Computed values

Nb$_4$Ge$_3$ (P$\bar{3}$1m, #162) was studied in r2SCAN, where its cell volume per atom equals 17 Å³ per atom.
Within r2SCAN, Th$_2$FeC$_2$ (I4/mmm, #139) is found to have a cell volume per atom of 18 Å³ per atom.